r2SCAN meta-GGA run on Mn4Co8Ga3Ge in R-3m, No. 166 finished: resistivity × MFP, worst axis = 18.6 ×10⁻¹⁶ Ω m², transport spin polarization = 56 %
r2SCAN meta-GGA run on Sr2Pt2Al in Fdd2, No. 43 finished: resistivity × MFP, worst axis = 42.6 ×10⁻¹⁶ Ω m²
r2SCAN meta-GGA run on HfTaSnC in P-3m1, No. 164 finished: resistivity × MFP, worst axis = 47.0 ×10⁻¹⁶ Ω m²
r2SCAN meta-GGA run on FeRh5Ga4 in P4/mmm, No. 123 finished: resistivity × MFP, worst axis = 69.9 ×10⁻¹⁶ Ω m²
r²SCAN+U run on Yb2CoRuO6 in P-1, No. 2 finished: resistivity × MFP, worst axis = 180 ×10⁻¹⁶ Ω m², transport spin polarization = -100 %
r²SCAN+U run on La3Ti2O7 in Fmmm, No. 69 finished: resistivity × MFP, worst axis = 396 ×10⁻¹⁶ Ω m²
r2SCAN meta-GGA run on Zr3CSb in Cmcm finished: resistivity × MFP, worst axis = 38.7 ×10⁻¹⁶ Ω m²
r²SCAN+rVV10 run on Sr3CaY3Te8 in R-3m, No. 166 finished: resistivity × MFP, worst axis = 56.3 ×10⁻¹⁶ Ω m²
r2SCAN meta-GGA run on Ti6CBi in R-3m, No. 166 finished: resistivity × MFP, worst axis = 31.7 ×10⁻¹⁶ Ω m²
r2SCAN meta-GGA run on MgMo2Ir3 in P4/mmm finished: resistivity × MFP, worst axis = 10.2 ×10⁻¹⁶ Ω m²
r²SCAN+rVV10 run on Hf2Te3 in R-3, No. 148 finished: resistivity × MFP, worst axis = 300 ×10⁻¹⁶ Ω m²
r2SCAN meta-GGA run on MgZr2Rh2 in P4/mbm, No. 127 finished: resistivity × MFP, worst axis = 19.9 ×10⁻¹⁶ Ω m²